According to r²SCAN, orthorhombic AgIn2S3Cl (space group Imm2, #44) (temperature: 300) has a highest principal lattice thermal conductivity (LTC) at room temperature from an r2SCAN phonon BTE calculation of 0.80 W/m·K, a minimum principal component of κph(300 K) from the BTE at the r²SCAN level of 0.66 W/m·K, a max-to-min anisotropy ratio of the phonon thermal conductivity at room temperature from r²SCAN BTE calculations of 1.21, an average lattice thermal conductivity κL at room temperature without isotope scattering (Boltzmann transport equation, r2SCAN) of 0.73 W/m·K, a mean fractional phonon linewidth ⟨Γ/ω⟩ at room temperature from r²SCAN of 7.2 % and an off-diagonal share of κ_lat at room temperature with the r2SCAN meta-GGA of 32 %.
According to r²SCAN, orthorhombic SrBiO2I (space group Cmcm, #63) (temperature: 300) has a highest principal lattice thermal conductivity (LTC) at room temperature from an r2SCAN phonon BTE calculation of 5.15 W/m·K, an average lattice thermal conductivity κL at room temperature without isotope scattering (Boltzmann transport equation, r2SCAN) of 3.23 W/m·K, a four-phonon (4ph) share of scattering among the phonons responsible for heat transport at room temperature from the Peierls–Boltzmann equation in r2SCAN of 12 % and a phonon MFP at 50% of cumulative κL at room temperature from the Boltzmann transport equation with r2SCAN of 17.3 nm.
At the r²SCAN level, trigonal Dy2O2Se (space group P-3m1, #164) (temperature: 300) shows a highest principal lattice thermal conductivity (LTC) at room temperature from an r2SCAN phonon BTE calculation of 17.57 W/m·K, an average lattice thermal conductivity κL at room temperature without isotope scattering (Boltzmann transport equation, r2SCAN) of 16.04 W/m·K, a four-phonon (4ph) share of scattering among the phonons responsible for heat transport at room temperature from the Peierls–Boltzmann equation in r2SCAN of 6 % and a phonon MFP at 50% of cumulative κL at room temperature from the Boltzmann transport equation with r2SCAN of 45.3 nm.
At the r²SCAN level, orthorhombic AgGaO2 (space group Pna21, #33) (temperature: 300) shows a highest principal lattice thermal conductivity (LTC) at room temperature from an r2SCAN phonon BTE calculation of 1.06 W/m·K, a minimum principal component of κph(300 K) from the BTE at the r²SCAN level of 0.74 W/m·K, a max-to-min anisotropy ratio of the phonon thermal conductivity at room temperature from r²SCAN BTE calculations of 1.43, an average lattice thermal conductivity κL at room temperature without isotope scattering (Boltzmann transport equation, r2SCAN) of 0.90 W/m·K, a mean fractional phonon linewidth ⟨Γ/ω⟩ at room temperature from r²SCAN of 6.5 % and an off-diagonal share of κ_lat at room temperature with the r2SCAN meta-GGA of 37 %.
At the r²SCAN level, cubic Pb2Sm2O7 (space group Fd-3m, #227) (temperature: 300) shows a highest principal lattice thermal conductivity (LTC) at room temperature from an r2SCAN phonon BTE calculation of 5.69 W/m·K, an average lattice thermal conductivity κL at room temperature without isotope scattering (Boltzmann transport equation, r2SCAN) of 5.72 W/m·K, a four-phonon (4ph) share of scattering among the phonons responsible for heat transport at room temperature from the Peierls–Boltzmann equation in r2SCAN of 7 %, a phonon MFP at 50% of cumulative κL at room temperature from the Boltzmann transport equation with r2SCAN of 67.3 nm, a lattice thermal conductivity along the a axis at room temperature from the Boltzmann transport equation with r2SCAN of 5.69 W/m·K and a phonon thermal conductivity along b at room temperature from r²SCAN Boltzmann transport calculations of 5.69 W/m·K.
At the r2SCAN+rVV10 level, monoclinic Ca3PdO4 (space group C2/m, #12) (temperature: 300) shows a highest principal lattice thermal conductivity (LTC) at room temperature from an r2SCAN phonon BTE calculation of 23.18 W/m·K, a lowest directional κL at room temperature (r2SCAN+vdW) of 6.50 W/m·K, a r2SCAN+rVV10 anisotropy ratio (max/min) of the lattice thermal conductivity at room temperature of 3.6, an average lattice thermal conductivity κL at room temperature without isotope scattering (Boltzmann transport equation, r2SCAN) of 13.35 W/m·K, a mode-averaged phonon linewidth normalized by frequency at room temperature in r2SCAN with van der Waals corrections of 1.3 % and a coherence fraction κC/(κP + κC) at room temperature from r2SCAN BTE calculations of 2 %.
At the r²SCAN level, delafossite CuCoO2 (space group R-3m, #166) (temperature: 300) shows a highest principal lattice thermal conductivity (LTC) at room temperature from an r2SCAN phonon BTE calculation of 110.65 W/m·K, a minimum principal component of κph(300 K) from the BTE at the r²SCAN level of 106.75 W/m·K, a max-to-min anisotropy ratio of the phonon thermal conductivity at room temperature from r²SCAN BTE calculations of 1.04, an average lattice thermal conductivity κL at room temperature without isotope scattering (Boltzmann transport equation, r2SCAN) of 110.51 W/m·K, a ⟨Γ/ω⟩ (phonon BTE, r2SCAN, 300 K) of 1.3 % and a coherence fraction κC/(κP + κC) at room temperature from r2SCAN BTE calculations of 0.0 %.
At the r²SCAN level, double perovskite Sr2AlTaO6 (space group Fm-3m, #225) (temperature: 300, grain: 20) shows a highest principal lattice thermal conductivity (LTC) at room temperature from an r2SCAN phonon BTE calculation of 9.05 W/m·K, an average lattice thermal conductivity κL at room temperature without isotope scattering (Boltzmann transport equation, r2SCAN) of 9.06 W/m·K, a four-phonon (4ph) share of scattering among the phonons responsible for heat transport at room temperature from the Peierls–Boltzmann equation in r2SCAN of 15 % and a phonon MFP at 50% of cumulative κL at room temperature from the Boltzmann transport equation with r2SCAN of 6.9 nm.
At the r²SCAN level, scheelite-type KReO4 (temperature: 300) shows a highest principal lattice thermal conductivity (LTC) at room temperature from an r2SCAN phonon BTE calculation of 0.99 W/m·K, a minimum principal component of κph(300 K) from the BTE at the r²SCAN level of 0.95 W/m·K, a max-to-min anisotropy ratio of the phonon thermal conductivity at room temperature from r²SCAN BTE calculations of 1.05, an average lattice thermal conductivity κL at room temperature without isotope scattering (Boltzmann transport equation, r2SCAN) of 0.96 W/m·K, a coherence fraction κC/(κP + κC) at room temperature from r2SCAN BTE calculations of 21 % and a four-phonon (4ph) share of scattering among the phonons responsible for heat transport at room temperature from the Peierls–Boltzmann equation in r2SCAN of 19 %.
At the r²SCAN level, orthorhombic TlCuZrSe3 (space group Cmcm, #63) (temperature: 300) shows a highest principal lattice thermal conductivity (LTC) at room temperature from an r2SCAN phonon BTE calculation of 1.50 W/m·K, a minimum principal component of κph(300 K) from the BTE at the r²SCAN level of 0.37 W/m·K, a max-to-min anisotropy ratio of the phonon thermal conductivity at room temperature from r²SCAN BTE calculations of 4.05, an average lattice thermal conductivity κL at room temperature without isotope scattering (Boltzmann transport equation, r2SCAN) of 1.05 W/m·K, a mean fractional phonon linewidth ⟨Γ/ω⟩ at room temperature from r²SCAN of 5.5 % and an off-diagonal share of κ_lat at room temperature with the r2SCAN meta-GGA of 19 %.
According to r²SCAN, Ba2LaGaO5 (space group Pbcm) has a highest principal lattice thermal conductivity (LTC) at room temperature from an r2SCAN phonon BTE calculation of 1.52 W/m·K, a phonon MFP at 50% of cumulative κL at room temperature from the Boltzmann transport equation with r2SCAN of 12.8 nm, an average lattice thermal conductivity κL at room temperature without isotope scattering (Boltzmann transport equation, r2SCAN) of 1.43 W/m·K and a four-phonon (4ph) share of scattering among the phonons responsible for heat transport at room temperature from the Peierls–Boltzmann equation in r2SCAN of 17 %.
According to r2SCAN+rVV10, SrI2 (space group Pnnm) (temperature: 300) has a highest principal lattice thermal conductivity (LTC) at room temperature from an r2SCAN phonon BTE calculation of 0.60 W/m·K, a minimum principal component of κph(300 K) from the BTE at the r²SCAN level of 0.54 W/m·K, a max-to-min anisotropy ratio of the phonon thermal conductivity at room temperature from r²SCAN BTE calculations of 1.11, an average lattice thermal conductivity κL at room temperature without isotope scattering (Boltzmann transport equation, r2SCAN) of 0.57 W/m·K, a mode-averaged phonon linewidth normalized by frequency at room temperature in r2SCAN with van der Waals corrections of 5.7 % and a proportion of κ_lat due to interband phonon tunnelling at room temperature (r2SCAN with vdW interactions) of 16 %.